Calculated properties

aluminum titanate (Cmc2₁)
functional: r2SCAN+U
formation energy: -3.33 eV per atom
experiment: Al2TiO5 (Cmcm): formation enthalpy = -2625.5 kJ/mol, or -3.4014 eV/atom (298 K)

Mg₈Sn₈Sb₁₅S (C2)
functional: HSEsol
formation energy: -0.20 eV per atom

Zr7GeO16 (P1)
functional: r²SCAN
formation energy: -3.46 eV per atom

CsK(ClO₄)₂ (P2₁/m)
functional: r²SCAN
formation energy: -0.71 eV per atom

TiRuAs (Ima2)
functional: r²SCAN
formation energy: -0.80 eV per atom

Ba₈Pt₈WTe₇O₄₈ (P312)
functional: r2SCANh
formation energy: -1.61 eV per atom

Nb4FeSi (P4/mcc)
functional: r2SCAN+rVV10
formation energy: -0.27 eV per atom

BaCuSi (P2₁3)
functional: r²SCAN
formation energy: -0.35 eV per atom

Ga₂GeSe (I4̄2d)
functional: HSE06+D3
formation energy: -0.33 eV per atom

Y₁₅Pt₁₆AgP₁₆ (Fmm2)
functional: r²SCAN
formation energy: -1.44 eV per atom

LiPd₂Ag (I4/mmm)
functional: r²SCAN
formation energy: -0.24 eV per atom

CsKGeS₃ (C2/m)
functional: r2SCAN+rVV10
formation energy: -1.14 eV per atom

CoNi₇Si₈ (Pm)
functional: r²SCAN
formation energy: -0.47 eV per atom

Sr2RhO4 (I4/mmm)
functional: r²SCAN
formation energy: -2.21 eV per atom

NaZn₂GaTe₄ (I4̄2m)
functional: HSE06
formation energy: -0.62 eV per atom

Nd₄AsS₃ (I4/mmm)
functional: r2SCAN+rVV10
formation energy: -2.23 eV per atom

SmZrPt₆ (P4/mmm)
functional: r²SCAN
formation energy: -1.07 eV per atom

orthorhombic dicobalt phosphide, spin polarization neglected
functional: r²SCAN
formation energy: -0.36 eV per atom
experiment: Co2P (Pnma): formation enthalpy = -188 kJ/mol, or -0.6495 eV/atom (298 K)

MgCd₂ZnTe₄ (I4̄)
functional: HSE06+D3
formation energy: -0.60 eV per atom

BaPt (P6₃/mmc)
functional: rev-vdW-DF2
formation energy: -0.83 eV per atom

TlAg₃Cu₄Al₈Te₁₆ (P1), spin polarization neglected
functional: HSEsol
formation energy: -0.43 eV per atom

LiNd2RuO6 (P21/c)
functional: r²SCAN
formation energy: -2.67 eV per atom

YScN₂ (R3̄m)
functional: HSE06
formation energy: -1.88 eV per atom

HfZr₂O (Pnna)
functional: r²SCAN
formation energy: -1.49 eV per atom

MnPt2Al4 (R-3m)
functional: r²SCAN
formation energy: -0.89 eV per atom

manganese(II) phosphate (P2₁/c)
functional: r2SCAN+U
formation energy: -2.43 eV per atom
experiment: Mn3(PO4)2 (phase not stated): formation enthalpy = -771 kcal/mol (298 K, precipitated)

Cu₇Ag₂ (I4/mmm)
functional: LDA
formation energy: 0.05 eV per atom

ScNi₄Zn (F4̄3m)
functional: r²SCAN
formation energy: -0.38 eV per atom

TlGaTe2 (I4/mcm), no spin
functional: r²SCAN
formation energy: -0.04 eV per atom

Hf₃Zn₃N (Fd3̄m)
functional: revTPSS
formation energy: -0.78 eV per atom

Sc₃GaO₆ (Ia3̄)
functional: HSE06
formation energy: -3.25 eV per atom

Sr₂Y₂O₅ (C2/m)
functional: r²SCAN
formation energy: -3.43 eV per atom